Relaxed structures from a DFT study of interstitial O at the perfect basal screw dislocation in AlN (P63mc)

They can include metastable forms and reference structures, such as a clean host or a free molecule. Learned potentials proposed many of the starting structures, and made any amorphous part.

The defect in the dipole's cell (Al288N288O), relaxed in r2SCAN:
577
Lattice="16.2484 -14.9327 1.5532 16.1962 14.9327 -1.5536 0 0 12.4276" pbc="T T T"
N 22.722 7.155 -0.628
Al 10.129 7.764 -0.618
Al 22.73 5.253 -0.52
Al 20.933 7.765 -0.45
Al 11.925 10.248 -0.483
Al 11.944 5.285 -0.384
N 11.927 7.18 -0.448
Al 15.532 7.768 -0.357
N 15.532 9.663 -0.375
N 20.937 9.662 -0.444
Al 17.326 10.253 -0.359
N 15.54 4.687 -0.261
N 20.938 4.657 -0.309
Al 17.331 5.28 -0.259
N 17.327 7.176 -0.349
N 17.321 12.148 -0.301
Al 15.526 12.74 -0.295
N 11.927 2.191 -0.148
N 17.315 2.194 -0.062
Al 15.526 2.79 -0.1
Al 20.819 2.777 -0.066
N 15.55 -0.297 0.145
Al 17.336 0.293 0.135
O 22.459 2.07 0.131
Al 29.048 2.797 0.14
N 20.908 -0.321 0.246
Al 11.954 0.289 0.175
N 3.776 2.197 0.169
N 17.348 -2.786 0.307
Al 15.555 -2.194 0.282
N 11.96 -2.796 0.369
Al 20.934 -2.216 0.405
N 10.195 -0.31 0.363
Al 22.688 0.235 0.39
Al 10.173 -2.194 0.514
Al 7.444 2.785 0.509
N 10.165 -5.274 0.639
Al 22.754 -4.683 0.618
N 22.733 -2.784 0.597
N 7.443 4.681 0.571
Al 25.425 5.228 0.62
N 26.378 -5.271 0.889
Al 6.535 -4.675 0.948
Al 9.227 5.271 0.945
N 9.215 7.17 0.922
Al 23.639 7.752 0.9
N 6.521 -2.777 0.968
Al 26.372 -2.188 0.957
N 26.37 -0.307 0.971
N 25.097 2.165 0.961
N 28.165 -2.792 1.142
N 23.599 4.688 1.054
N 20.024 7.177 1.122
Al 12.834 7.771 1.113
N 12.834 9.664 1.08
Al 20.023 10.254 1.123
Al 4.73 -2.201 1.171
N 9.178 2.186 1.242
N 12.849 4.688 1.199
Al 20.021 5.286 1.24
N 14.63 7.179 1.198
Al 18.226 7.768 1.195
N 18.229 9.663 1.188
Al 14.627 10.254 1.175
N 14.622 12.15 1.24
Al 6.481 0.321 1.298
Al 28.123 0.295 1.297
N 18.228 4.692 1.308
Al 14.639 5.282 1.274
Al 18.224 12.739 1.259
N 4.719 -0.304 1.362
N 31.774 -0.295 1.388
Al 1.115 0.299 1.434
Al 12.838 2.793 1.392
Al 23.469 2.825 1.422
N 14.624 2.196 1.471
N 19.951 2.191 1.514
Al 18.184 2.794 1.486
N 14.643 -12.737 1.639
Al 18.245 -12.137 1.678
N 12.867 -0.303 1.744
N 18.226 -0.303 1.719
Al 14.646 0.294 1.68
N 28.093 2.215 1.673
N 18.262 -10.239 1.827
Al 14.675 -9.65 1.836
N 14.657 -2.786 1.85
Al 20.006 0.293 1.759
Al 4.685 2.803 1.764
N 12.884 -10.241 1.904
Al 20.053 -9.644 1.917
N 14.664 -7.753 1.91
Al 18.257 -7.164 1.927
N 18.255 -5.27 1.927
Al 14.661 -4.679 1.922
Al 12.863 -2.198 1.896
Al 18.242 -2.2 1.858
Al 9.22 0.274 1.908
N 6.438 2.173 1.927
N 20.051 -7.751 2.011
Al 12.872 -7.157 1.983
N 12.869 -5.268 2.003
Al 20.051 -4.687 2.001
N 20.034 -2.793 1.958
N 23.645 -0.299 2
N 9.234 -2.782 2.112
Al 26.361 2.916 2.051
Al 6.509 5.267 2.114
N 9.232 -7.787 2.173
Al 23.67 -7.173 2.225
N 23.672 -5.273 2.192
Al 9.246 -4.682 2.207
Al 23.666 -2.188 2.166
N 26.389 4.773 2.154
Al 25.466 -4.675 2.426
Al 25.378 0.467 2.44
N 7.452 -5.275 2.476
N 25.448 -2.78 2.474
Al 7.452 -2.19 2.509
N 10.16 4.681 2.548
N 22.718 7.193 2.496
Al 10.131 7.765 2.489
Al 22.702 5.31 2.629
Al 11.923 10.26 2.62
N 3.819 -2.785 2.724
Al 29.074 -2.185 2.719
N 7.498 -0.295 2.71
Al 11.944 5.285 2.723
N 11.928 7.18 2.659
Al 15.531 7.771 2.75
Al 20.924 7.776 2.66
N 15.532 9.665 2.729
N 20.931 9.67 2.662
Al 17.326 10.254 2.747
N 29.076 -0.287 2.834
Al 10.154 2.797 2.783
N 15.538 4.69 2.847
N 20.917 4.702 2.803
N 17.327 7.181 2.76
N 17.322 12.15 2.804
Al 15.527 12.741 2.808
Al 17.329 5.287 2.853
N 2.025 -0.296 2.961
Al 3.807 0.307 2.961
Al 30.86 0.295 2.952
N 11.927 2.191 2.96
N 22.597 2.187 2.998
Al 15.518 2.792 3.014
Al 20.854 2.803 3.035
N 17.3 2.196 3.059
N 17.343 -12.736 3.204
Al 15.557 -12.14 3.205
Al 17.328 0.297 3.247
Al 29.069 2.805 3.234
N 15.545 -0.297 3.254
Al 11.954 0.289 3.282
N 3.777 2.197 3.274
N 15.572 -10.242 3.371
Al 17.362 -9.647 3.387
N 17.344 -2.785 3.417
Al 15.552 -2.193 3.39
N 20.921 -0.308 3.351
N 20.961 -10.232 3.469
Al 11.983 -9.617 3.486
N 17.357 -7.752 3.471
N 11.965 -7.73 3.543
Al 15.564 -7.161 3.465
N 15.561 -5.268 3.475
Al 17.354 -4.68 3.473
N 11.959 -2.798 3.476
Al 20.944 -2.204 3.511
N 10.195 -0.31 3.469
Al 22.694 0.31 3.463
N 25.37 2.292 3.546
Al 20.962 -7.169 3.582
N 20.963 -5.271 3.568
Al 11.957 -4.691 3.566
Al 10.173 -2.195 3.62
Al 7.445 2.784 3.615
Al 10.153 -7.182 3.715
N 10.16 -5.278 3.74
Al 22.757 -4.677 3.723
N 22.739 -2.779 3.703
N 7.443 4.68 3.677
N 22.755 -7.767 3.753
Al 25.435 5.302 3.757
N 26.381 -5.271 3.995
Al 26.371 -2.143 4.047
N 9.216 7.168 4.028
Al 23.638 7.778 4.022
Al 6.533 -4.676 4.054
N 6.521 -2.776 4.073
N 26.381 -0.252 4.096
Al 9.227 5.271 4.051
N 28.164 -2.777 4.244
N 23.652 4.72 4.166
N 20.021 7.189 4.236
Al 12.835 7.771 4.217
N 12.836 9.665 4.182
Al 20.023 10.255 4.233
Al 4.729 -2.201 4.277
N 9.178 2.186 4.349
N 12.85 4.688 4.307
N 14.631 7.18 4.305
Al 18.225 7.773 4.306
N 18.228 9.667 4.296
Al 14.63 10.254 4.281
N 14.628 12.148 4.346
Al 6.481 0.32 4.405
Al 28.148 0.304 4.398
Al 23.68 2.808 4.361
N 18.23 4.694 4.418
Al 14.64 5.284 4.383
Al 20.019 5.297 4.356
Al 18.224 12.738 4.366
N 4.719 -0.304 4.468
N 31.778 -0.294 4.488
Al 1.119 0.299 4.537
Al 12.836 2.794 4.502
N 14.622 2.196 4.584
N 19.976 2.196 4.613
Al 18.203 2.795 4.592
N 14.652 -12.735 4.735
Al 18.248 -12.136 4.78
N 18.234 -0.299 4.823
Al 14.644 0.295 4.789
N 28.163 2.212 4.77
N 18.264 -10.238 4.931
Al 14.676 -9.644 4.941
N 12.867 -0.302 4.852
Al 20.016 0.301 4.861
Al 4.686 2.803 4.87
N 12.886 -10.231 5.002
Al 20.054 -9.643 5.023
N 14.664 -7.748 5.017
Al 18.259 -7.163 5.033
N 18.257 -5.268 5.033
Al 14.661 -4.677 5.029
N 14.656 -2.784 4.958
Al 12.863 -2.198 5.002
Al 18.247 -2.197 4.963
Al 9.22 0.273 5.015
N 6.438 2.173 5.034
Al 26.403 2.854 4.994
N 20.052 -7.751 5.117
Al 12.872 -7.151 5.091
N 12.868 -5.263 5.112
Al 20.053 -4.684 5.105
N 20.038 -2.788 5.062
N 23.69 -0.28 5.091
N 9.236 -2.78 5.218
N 26.404 4.734 5.244
Al 6.509 5.265 5.219
N 9.233 -7.735 5.299
Al 23.672 -7.172 5.33
N 23.677 -5.27 5.296
Al 9.247 -4.68 5.311
Al 23.671 -2.179 5.259
Al 25.47 -4.667 5.525
N 7.45 -5.255 5.589
N 25.459 -2.765 5.575
Al 7.452 -2.192 5.615
N 22.723 7.183 5.607
Al 10.131 7.763 5.592
Al 25.45 0.319 5.675
N 10.159 4.682 5.655
Al 22.728 5.284 5.729
Al 11.93 10.248 5.726
N 3.82 -2.783 5.832
Al 29.081 -2.19 5.821
N 7.498 -0.296 5.817
Al 11.944 5.285 5.83
N 11.929 7.18 5.764
Al 20.93 7.773 5.772
N 15.533 9.663 5.837
N 20.934 9.67 5.772
N 29.094 -0.295 5.938
Al 10.153 2.797 5.89
N 20.937 4.702 5.909
N 17.328 7.18 5.87
Al 15.533 7.769 5.858
Al 17.327 10.254 5.856
N 17.324 12.149 5.912
Al 15.53 12.738 5.916
N 22.669 2.184 6.026
N 15.542 4.689 5.955
Al 17.334 5.284 5.963
N 2.025 -0.296 6.068
Al 3.807 0.306 6.068
Al 30.875 0.294 6.056
N 11.926 2.191 6.069
Al 15.529 2.791 6.121
Al 20.915 2.801 6.112
N 17.316 2.197 6.166
N 17.352 -12.736 6.306
Al 15.569 -12.139 6.304
Al 29.107 2.805 6.321
N 15.55 -0.295 6.36
N 20.939 -0.305 6.448
Al 11.954 0.289 6.39
Al 17.335 0.298 6.352
N 3.779 2.197 6.38
N 15.577 -10.24 6.473
Al 17.366 -9.646 6.492
N 17.347 -2.783 6.522
Al 15.555 -2.192 6.496
Al 22.711 0.319 6.537
N 25.416 2.22 6.459
N 20.961 -10.232 6.575
Al 11.989 -9.622 6.59
N 17.359 -7.751 6.577
Al 15.567 -7.159 6.57
N 15.563 -5.266 6.582
Al 17.356 -4.678 6.578
N 11.961 -2.793 6.584
Al 20.951 -2.202 6.612
N 10.195 -0.309 6.577
N 11.965 -7.731 6.651
Al 20.963 -7.17 6.687
N 20.965 -5.272 6.672
Al 11.962 -4.682 6.674
Al 10.173 -2.195 6.727
Al 7.443 2.785 6.723
Al 10.164 -7.154 6.827
Al 22.759 -4.678 6.824
N 22.745 -2.777 6.798
N 7.442 4.681 6.785
Al 25.46 5.307 6.838
N 22.755 -7.769 6.857
N 10.166 -5.26 6.851
N 26.383 -5.272 7.098
N 9.217 7.17 7.134
Al 23.644 7.774 7.126
Al 6.532 -4.668 7.165
N 6.52 -2.771 7.183
Al 26.39 -2.19 7.164
N 26.422 -0.303 7.232
Al 9.227 5.271 7.158
N 23.692 4.687 7.265
N 20.025 7.181 7.345
Al 12.836 7.767 7.324
N 12.838 9.659 7.291
Al 20.025 10.252 7.341
N 28.18 -2.792 7.351
Al 4.728 -2.2 7.386
Al 23.75 2.778 7.401
N 12.85 4.688 7.414
N 14.632 7.178 7.412
Al 18.23 7.769 7.414
N 18.23 9.664 7.404
Al 14.632 10.249 7.389
Al 6.479 0.321 7.513
Al 28.189 0.286 7.504
N 9.177 2.186 7.456
N 18.244 4.69 7.526
Al 14.641 5.281 7.49
Al 20.036 5.286 7.462
N 14.633 12.144 7.455
Al 18.223 12.738 7.476
N 4.716 -0.303 7.577
N 31.781 -0.298 7.598
Al 1.122 0.298 7.646
Al 12.839 2.793 7.608
N 14.626 2.196 7.688
N 20.025 2.198 7.712
Al 18.235 2.79 7.693
N 14.682 -12.738 7.837
N 28.213 2.191 7.842
Al 18.25 -12.137 7.886
N 18.245 -0.297 7.926
Al 14.647 0.296 7.895
Al 26.468 2.84 7.932
N 18.264 -10.238 8.037
Al 14.686 -9.642 8.045
N 12.869 -0.3 7.96
Al 20.032 0.301 7.959
Al 4.683 2.802 7.979
N 12.901 -10.232 8.103
Al 20.054 -9.644 8.129
N 14.669 -7.747 8.123
Al 18.259 -7.163 8.139
N 18.258 -5.269 8.138
Al 14.663 -4.677 8.136
N 14.658 -2.784 8.064
Al 12.865 -2.196 8.11
Al 18.251 -2.197 8.067
Al 9.22 0.273 8.122
N 6.436 2.173 8.141
N 20.053 -7.752 8.223
Al 12.877 -7.152 8.197
N 12.871 -5.263 8.219
Al 20.054 -4.687 8.209
N 20.041 -2.792 8.161
N 23.707 -0.286 8.187
N 9.235 -2.776 8.327
N 26.428 4.714 8.312
Al 6.508 5.265 8.327
N 9.242 -7.735 8.4
Al 23.669 -7.179 8.434
N 23.673 -5.28 8.398
Al 9.248 -4.675 8.421
Al 23.674 -2.192 8.356
Al 25.465 -4.688 8.63
N 7.453 -5.258 8.696
N 25.455 -2.793 8.675
Al 7.452 -2.189 8.724
N 22.733 7.163 8.707
Al 10.13 7.763 8.702
Al 25.477 0.295 8.764
N 10.159 4.683 8.762
Al 22.754 5.259 8.825
Al 11.932 10.24 8.837
N 3.82 -2.785 8.941
Al 29.087 -2.203 8.933
N 7.497 -0.294 8.926
Al 11.944 5.284 8.937
N 11.928 7.18 8.872
Al 20.938 7.762 8.878
N 15.533 9.661 8.946
N 20.938 9.661 8.879
Al 10.153 2.797 8.997
N 20.958 4.69 9.019
N 17.329 7.176 8.975
Al 15.533 7.767 8.965
Al 17.327 10.252 8.964
N 17.322 12.148 9.021
Al 15.527 12.737 9.028
N 29.1 -0.307 9.054
N 15.545 4.687 9.061
Al 17.336 5.28 9.065
N 2.022 -0.297 9.179
Al 3.805 0.307 9.178
Al 30.88 0.29 9.168
N 11.926 2.191 9.174
N 22.711 2.162 9.196
Al 15.534 2.789 9.223
Al 20.955 2.79 9.232
N 17.325 2.193 9.261
N 25.503 2.196 9.346
N 17.358 -12.737 9.415
Al 15.579 -12.141 9.412
Al 29.116 2.791 9.419
N 15.554 -0.296 9.465
N 20.937 -0.316 9.548
Al 11.954 0.29 9.496
Al 17.34 0.294 9.454
N 3.776 2.197 9.491
N 15.579 -10.242 9.582
Al 17.367 -9.647 9.6
N 17.349 -2.785 9.626
Al 15.557 -2.193 9.602
Al 22.713 0.294 9.644
N 20.959 -10.232 9.683
Al 12.005 -9.626 9.689
N 17.36 -7.752 9.684
Al 15.567 -7.161 9.679
N 15.563 -5.267 9.69
Al 17.357 -4.68 9.685
N 11.961 -2.794 9.691
Al 20.95 -2.212 9.713
N 10.195 -0.309 9.684
N 11.972 -7.735 9.758
Al 20.961 -7.173 9.794
N 20.961 -5.276 9.778
Al 11.964 -4.684 9.782
Al 10.174 -2.194 9.836
Al 7.443 2.785 9.83
Al 10.172 -7.158 9.932
Al 22.756 -4.69 9.926
N 22.741 -2.795 9.891
N 7.442 4.681 9.892
Al 25.485 5.293 9.932
N 22.755 -7.768 9.965
N 10.167 -5.264 9.959
N 26.38 -5.271 10.21
N 9.214 7.17 10.242
Al 23.649 7.761 10.226
Al 6.534 -4.672 10.272
N 6.521 -2.774 10.291
Al 26.385 -2.229 10.259
N 26.41 -0.352 10.303
Al 9.226 5.271 10.266
Al 23.99 2.758 10.393
N 23.722 4.664 10.361
N 20.024 7.171 10.448
Al 12.836 7.767 10.434
N 12.836 9.659 10.403
Al 20.026 10.251 10.446
N 28.18 -2.801 10.461
Al 4.729 -2.2 10.494
N 12.85 4.688 10.52
N 14.631 7.177 10.519
Al 18.23 7.766 10.518
N 18.231 9.661 10.51
Al 14.629 10.25 10.497
Al 6.479 0.321 10.62
Al 28.175 0.258 10.615
N 9.177 2.187 10.563
N 18.241 4.682 10.63
Al 14.641 5.281 10.594
Al 20.032 5.276 10.558
N 14.625 12.145 10.564
Al 18.224 12.737 10.582
N 4.717 -0.304 10.685
N 31.774 -0.297 10.714
Al 12.839 2.793 10.712
Al 1.116 0.297 10.757
N 14.626 2.195 10.789
N 20.016 2.173 10.811
Al 18.223 2.783 10.792
N 14.688 -12.743 10.944
N 28.226 2.161 10.945
Al 26.511 2.794 10.927
Al 18.246 -12.139 10.999
N 18.239 -0.303 11.033
Al 14.648 0.295 11
N 18.262 -10.239 11.147
N 12.869 -0.301 11.065
Al 20.027 0.275 11.063
Al 4.684 2.803 11.087
N 12.897 -10.246 11.214
Al 14.684 -9.648 11.155
Al 20.053 -9.645 11.238
N 14.668 -7.753 11.231
Al 18.258 -7.164 11.248
N 18.257 -5.27 11.246
Al 14.663 -4.679 11.244
N 14.658 -2.786 11.17
Al 12.865 -2.196 11.217
Al 18.248 -2.201 11.174
Al 9.22 0.274 11.229
N 6.436 2.173 11.249
N 20.052 -7.752 11.331
Al 12.875 -7.158 11.307
N 12.87 -5.269 11.328
Al 20.053 -4.689 11.317
N 20.041 -2.793 11.268
N 23.609 -0.327 11.309
N 9.235 -2.78 11.434
N 26.418 4.643 11.424
Al 6.508 5.266 11.435
N 9.253 -7.753 11.502
Al 23.668 -7.175 11.544
N 23.668 -5.272 11.51
Al 9.249 -4.68 11.529
Al 23.636 -2.222 11.466
Al 25.462 -4.681 11.745
N 7.455 -5.269 11.8
N 25.44 -2.778 11.787
Al 7.453 -2.19 11.831
Al 25.404 0.171 11.792
N 25.155 2.034 11.897
N 10.159 4.682 11.869
N 3.82 -2.787 12.047
Al 29.077 -2.2 12.048
N 7.498 -0.295 12.032
Al 10.154 2.798 12.103
N 29.079 -0.304 12.175
N 2.024 -0.297 12.286
Al 3.805 0.307 12.284
Al 30.859 0.293 12.282
N 17.346 -12.737 12.529
Al 15.559 -12.144 12.533
N 15.573 -10.246 12.694
Al 17.363 -9.649 12.709
N 20.96 -10.232 12.791
Al 11.993 -9.643 12.805
N 17.358 -7.754 12.792
Al 15.566 -7.163 12.787
N 15.562 -5.269 12.797
Al 17.356 -4.681 12.793
N 11.963 -7.751 12.866
Al 20.96 -7.17 12.903
N 20.96 -5.273 12.888
Al 11.961 -4.687 12.888
Al 10.163 -7.172 13.046
N 22.754 -7.767 13.073
